Calculated properties

Q: What does binary-encounter-Bethe (BEB) theory on Hartree-Fock orbitals with an ωB97M-V threshold give for gaseous SeH(SMe) (name: hydrido(methanethiolato)selenium) (remark: not checked against measurements)?
A: The total electron-impact ionization cross section at 10 eV is 0.231 Å², the total electron-impact ionization cross section at 12 eV is 1.07 Å², the total electron-impact ionization cross section at 15 eV is 2.59 Å², the total electron-impact ionization cross section at 20 eV is 5.25 Å², the total electron-impact ionization cross section at 30 eV is 8.62 Å² and the total electron-impact ionization cross section at 50 eV is 11.0 Å².

Task: estimate the PBE0-D3(BJ)//ωB97X-D3(BJ) result for a gas-phase ScCl3 + SiF2 → Sc(SiClF2)Cl2 insertion intermediate (singlet, with both the old and the new bonds) (remark: not checked against measurements).
Answer: enthalpy at 298 K relative to the separated reactants -98.3 kJ/mol